Calculations on the reaction (CH3)2NNH2* → N(CH3)2* + NH2* on Ru(0001) precovered with 2.9 tmm per nm² (1.02 nm² cell, tmm: trimethylenemethane) with harmonic transition-state theory on r²SCAN+rVV10//rev-vdW-DF2 (remark: the same calculation in rev-vdW-DF2 missed its lab check on clean surfaces' barriers; any barrier to entering the layer is left out; may be too fast, as any rise to the separated fragments isn't counted) yield a log10 of the reaction probability per collision from the gas (300 °C, if the layer doesn't block it) of -3.1.

With harmonic transition-state theory on r²SCAN+rVV10//rev-vdW-DF2, we obtain for the reaction MoF6* → MoF5* + F* on Si-terminated tetragonal MoSi2(112) precovered with 7.3 F per nm² (1.24 nm² cell) (remark: the same calculation in rev-vdW-DF2 missed its lab check on clean surfaces' barriers; the surface itself rearranges; the layer rearranges into a higher form than its reference, and a lower one may exist; may include a further rebuilding of the surface; any barrier to entering the layer is left out; the saddle is mainly another motion than the bond's breaking; may be too fast, as any rise to the separated fragments isn't counted) a log10 of the reaction probability per collision from the gas (300 °C, if the layer doesn't block it) of 0.0.

With harmonic transition-state theory on rev-vdW-DF2, we obtain for the reaction Cu(Me-amd)* → Cu* + Me-amd* on Al-terminated θ-CuAl2(001) precovered with 2.7 CH3CH(CH2)CH3 per nm² (1.46 nm² cell, Me-amd: N,N'-dimethylacetamidinate) (remark: this method missed its lab check on clean surfaces' barriers; the saddle has no imaginary mode on a rigid slab; the surface itself rearranges; the search may have missed a lower arrangement of the layer; may be too fast, as any rise to the separated fragments isn't counted) a log10 of the reaction probability per collision from the gas (300 °C, if the layer doesn't block it) of 0.0.

With harmonic transition-state theory on rev-vdW-DF2, we obtain for the reaction Ti(CH3)2Cp2* → Ti(CH3)2(Cp)* + (Cp)* on Si-terminated C54-TiSi2(111) precovered with 8.8 Cl per nm² (slab area 1.82 × 10⁻¹⁴ cm² per cell) (remark: this method missed its lab check on clean surfaces' barriers; the barrier may be far too high, as the path may not begin at the reactant's lowest pose; the surface itself rearranges; counts from the reactant's rearranged layer; the top may be too high, as its layer is in a higher form than the reactant's; may include a further rebuilding of the surface; a lower path may have been missed; only an estimate, as no saddle converged; may be too fast, as any rise to the separated fragments isn't counted) a log10 of the reaction probability per collision from the gas (300 °C, if the layer doesn't block it) of -15.9.

With harmonic transition-state theory on RPBE//rev-vdW-DF2, we obtain for Rh(CH2CHCH2)(CO)2* dissociation into Rh(CO)2* and CH2CHCH2* on Rh(211) with 7.5 preadsorbed CO per nm² (slab area 1.07 × 10⁻¹⁴ cm² per cell) (remark: the layer rearranges into a higher form than its reference, and a lower one may exist; may be too fast, as any rise to the separated fragments isn't counted) a log10 of the reaction probability per collision from the gas (300 °C, if the layer doesn't block it) of -21.2.

With harmonic transition-state theory on RPBE//rev-vdW-DF2, we obtain for the reaction CH3OH* → CH2OH* + H* on Mo(321) precovered with 6.3 Br per nm² (1.11 nm² cell) (remark: the layer rearranges into a higher form than its reference, and a lower one may exist; any barrier to entering the layer is left out) a log10 of the reaction probability per collision from the gas (300 °C, if the layer doesn't block it) of -14.0.

Calculations on the reaction Ni(dmap)2* → Ni(dmap)* + dmap* on Ni/Si-terminated NiSi(111) precovered with 3.9 I per nm² (1.54 nm² cell, dmap: 1-dimethylamino-2-propoxide) with harmonic transition-state theory on r²SCAN+rVV10//rev-vdW-DF2 (remark: the same calculation in rev-vdW-DF2 missed its lab check on clean surfaces' barriers; any barrier to entering the layer is left out; may be too fast, as any rise to the separated fragments isn't counted) yield a log10 of the reaction probability per collision from the gas (300 °C, if the layer doesn't block it) of 0.0.

Calculations on (CH3)2NNH2* → CH3N(CH2)NH2* + H* on Ir(111) already carrying 2.9 × 10¹⁴ PF3/cm² (slab area 1.03 × 10⁻¹⁴ cm² per cell) with harmonic transition-state theory on r²SCAN+rVV10//rev-vdW-DF2 (remark: the same calculation in rev-vdW-DF2 missed its lab check on clean surfaces' barriers; any barrier to entering the layer is left out; may be too fast, as any rise to the separated fragments isn't counted) yield a log10 of the reaction probability per collision from the gas (300 °C, if the layer doesn't block it) of 0.0.